r²SCAN gives BiCu$_{8}$ [Pmma] an atomic volume of 14 Å3/atom.

r2SCAN+rVV10 gives SnBiCl$_{5}$ [P$\bar{1}$] a formation energy of -1.2 eV atom⁻¹.

r²SCAN predicts that IrY$_{3}$O$_{6}$ [R$\bar{3}$] has a formation energy of -3.0 eV atom⁻¹.

r²SCAN predicts that alumina [Cmc2$_{1}$] has a density of 2.58 g cm⁻³, a ΔE vs. competing phases of 98 meV atom⁻¹ and an E$_{coh}$ per atom of 6.35 eV atom⁻¹. Experiment gives Al2O3 (corundum, R-3c) a density of 3.98 g/cm³. Experiment gives Al2O3 (phase not stated) a cohesive energy of 730 kcal/mol.

r2SCAN+U gives CrZnF$_{4}$ [P2/c] an atomic volume of 12 Å3/atom.

r2SCAN+rVV10 predicts that Zr$_{2}$Sc$_{5}$S$_{8}$ [I4/mmm] has a density of 3.97 g cm⁻³, a ΔE vs. competing phases of 81 meV atom⁻¹, an E$_{coh}$ per atom of 5.92 eV atom⁻¹ and a total density of states (TDOS) at E$_{F}$ of 0.51 per eV per atom.

r²SCAN gives HfMn2Be3 [P6/mmm] a density of 7.07 g cm⁻³, a ΔE vs. competing phases of 139 meV atom⁻¹, an E$_{coh}$ per atom of 4.13 eV atom⁻¹ and a total density of states (TDOS) at E$_{F}$ of 0.07 per eV per atom.

r2SCAN+rVV10 predicts that V$_{4}$Nb$_{8}$Ta$_{3}$MnS$_{8}$ [P4mm] (remark: the magnetic order is undecided) has a largest local moment of 3.50 Bohr magnetons, a saturation magnetisation μ_0M_s of 0.00 T, an abs(P(E$_{F}$)) of 0.00 % and an energy of the lowest non-ferromagnetic order relative to the ferromagnetic state of -2.7 meV per magnetic atom.